At the rMS-RPBEl level, a (110)-oriented surface of Ag4 Sb1 Se4 (C2/m, no. 12) (d_slab = 11.0 Å) shows an E_vac − EF of 5.2 eV.

According to PBEsol, a (110)-oriented surface of NaCl-type plutonium bismuthide (d_slab = 11.1 Å) (remark: not the ground state) has an E_vac − EF of 3.7 eV.

According to HSE06, a (0001)-oriented surface of Au1 Pt2 Sn4 (R-3m, no. 166) (d_slab = 9.2 Å) (remark: doubtful) has an E_vac − EF of 4.0 eV.

At the PBEsol+SOC level, a (010)-oriented surface of Co2 Fe3 Mn1 (Cmmm, no. 65) (d_slab = 6.0 Å) shows an E_vac − EF of 4.9 eV.

At the HSE06 level, a (10-10)-oriented surface of Ge1 Hf3 Si2 Ti3 (P-62m, no. 189) (d_slab = 6.0 Å) shows an E_vac − EF of 4.0 eV.

According to r²SCAN, a (110)-oriented surface of Se4 Zr5 (I4/m, no. 87) (d_slab = 7.3 Å) has an E_vac − EF of 3.5 eV.

According to r2SCAN+SOC, a (101)-oriented surface of Ag1 Sr2 (I4/mcm, no. 140) (d_slab = 10.5 Å) has an E_vac − EF of 2.6 eV.

At the PBEsol level, the (110) surface of Ti2VFe (P4/mmm) (6.2 Å film) (remark: doubtful) shows an E_vac − EF of 4.4 eV.

At the r2SCAN+D3(BJ) level, a (110)-oriented surface of As1 Ba1 F1 (Cmcm, no. 63) (d_slab = 8.5 Å) shows an E_vac − EF of 2.0 eV.

At the LDA level, a (010)-oriented surface of Al2 Cu1 Ni2 Ti1 (Amm2, no. 38) (d_slab = 6.3 Å) shows an E_vac − EF of 4.6 eV.

According to r²SCAN, the (110) surface of FeCo4Al3 (P4/mmm) (8.0 Å film) (remark: doubtful) has an E_vac − EF of 4.9 eV.

According to PBEsol, a (010)-oriented surface of vanadium(IV) oxide (P-1, no. 2) (d_slab = 10.0 Å) has an E_vac − EF of 4.8 eV. Experiment gives VO2 (P21/c) a work function of 4.81 eV.

At the r²SCAN level, a (110) film of CoPt5 (about 8 Å thick ({100} on the underlying cubic axes), with Ni for the outermost Co) shows an E_vac − EF of 5.5 eV.

According to r²SCAN, a (110) film of MgCu5 (about 10 Å thick ({311} on the underlying cubic axes), with Ag for the outermost Cu) has an E_vac − EF of 4.2 eV.

According to rMS-RPBEl, a (110) thin film of Au1 Ga1 Zn2 (with a thickness of about 7 Å) (remark: doubtful) has an E_vac − EF of 4.3 eV.

At the r²SCAN level, a (110)-oriented surface of Co1 Ru3 V4 (P4/mmm, no. 123) (d_slab = 8.4 Å) (remark: doubtful) shows an E_vac − EF of 4.6 eV.